DFT results

HfPdGe [F4̄3m, No. 216] by rSCAN -> volume 18.9 Å³/atom
chalcopyrite ZnSnAs₂ [I4̄2d, No. 122], +1% biaxial strain in (001), no Poisson relaxation by PBEsol (remark: without LO-TO splitting) -> highest zone-center phonon 229 cm-1
B2 YIr by r2SCAN (remark: doubtful) -> density of states within about 0.2 eV of the Fermi level 0.213 states/eV per atom, mean Fermi velocity 2.310 10⁵ m/s, Drude plasma energy (mean over directions) 3.089 eV
CdI2-type NiO₂, +1.6% axial strain along [11̄00] at fixed cross-section by LDA (remark: doubtful: it relaxed to a cell whose proportions differ from the given one's by over 8%; without LO-TO splitting) -> highest zone-center phonon 654 cm-1
PdIn₂ [P4/mmm, No. 123] by PBEsol -> resistivity at 300 K 10.9 μΩ cm
Ba2Zn2SiIn [P-6m2] by r2SCAN (remark: without LO-TO splitting) -> highest zone-center phonon 229 cm-1
CoNiCd2 [P4/mmm] by r2SCAN+SOC -> calculated band gap 0.00 eV
KNaMg₂Sn₄O₁₀F₂ [C2/m, No. 12] by PBEsol -> volume 15.8 Å³/atom
Cs₂AgTaSe₄ [Fddd, No. 70], +2% axial strain along [010] at fixed cross-section by PBEsol -> static dielectric constant 7.7
Ca₂MgNi₂ [Immm, No. 71] by vdW-DF-cx -> density of states within about 0.2 eV of the Fermi level 0.489 states/eV per atom
YHg₂ [P6/mmm, No. 191] by PET-OMat-S (machine-learned potential) -> lowest optical phonon at the zone centre (negative if imaginary) 25.77 cm⁻¹
In₃NPSb [P1, No. 1] by r2SCAN -> density 5.810 g/cm³, mean distance to the nearest neighbour 2.358 Å, mean distance from Sb to its 4 nearest neighbours 2.794 Å
Ti₄RuPd [P4/mmm, No. 123], (001) plane strained biaxially by -1% by r2SCAN -> volume 15.4 Å³/atom
TiMoInC [P6₃mc, No. 186] by PET-OMat-S (machine-learned potential) -> lowest optical phonon at the zone centre (negative if imaginary) 62.63 cm⁻¹
AlBN₂ [P4̄m2, No. 115], (001) plane strained biaxially by +2% by PBEsol -> calculated smallest direct gap 2.834 eV
LaRhCo2 [R-3m] by PBEsol+SOC -> magnetic moment 0.54 μB/atom